Computed values

r²SCAN+rVV10 shifted to the HSE06 gap gives Rb2Re3Se6 [#15] a theoretical absorption onset relative to the band gap of 0.28 eV, a direct optical absorption onset E_onset at 10 μm⁻¹ of 2.65 eV, an α at 589 nm (direct transitions only) of 0.89 per μm and a maximum theoretical PV efficiency for a 0.5-micrometer-thick absorber (direct absorption only) of 19.5 %.

r²SCAN+rVV10 predicts that the 121Sb Mössbauer spectrum of Ca2SbF [Cmce] has a chemical isomer shift of antimony with respect to InSb of 1.45 mm/s, a Sb quadrupole coupling constant of 1.91 mm/s, an electric field gradient Vzz at Sb of -4.35 ×10²¹ V/m² and a ηQ(Sb) of 0.25.